Simulation summary

4H-carborundum (space group P6_3mc), B-for-C substitution complexed with O at an interstitial site, 4H polytype, charge -1, Cs symmetry, local vibrational mode: the highest of 2, shared by the defect's O and B / RPBE at r²SCAN's lattice / harmonic wavenumber: 1242 cm-1
cubic diindium trioxide, N at an interstitial site, charge +3, C2 symmetry, local vibrational mode: the 2nd highest of 3, an asymmetric O-N-O stretch / DFT-r2SCAN (remark: its lab check passed, but had no case like this) / harmonic wavenumber: 1218 cm-1 / harmonic wavenumber (¹⁵N in place of ¹⁴N at the defect's N): 1193 cm-1
clean (2 × 1) Si(001) surface, band of the antisymmetric C-H stretch of CH3 bonded to Si (2 modes per cell) at the reacting site after the step SiH3CH3(g) → SiH2CH3* + H* (at the two atoms of one dimer (bare Si and bare Ge)), 2.4 nm² supercell / DFT-PBEsol (remark: the product may have lower forms) / harmonic wavenumber (intensity-weighted mean): 3040 cm-1
monoclinic hafnium(IV) oxide (space group P2_1/c), Si-for-Hf substitution complexed with a W-for-Hf substitution, charge +2, C1 symmetry, local vibrational mode: the 2nd highest of 2, mainly a stretch of O-Si / PBEsol at r²SCAN's lattice (remark: its lab check passed, but had no case like this) / harmonic wavenumber: 839 cm-1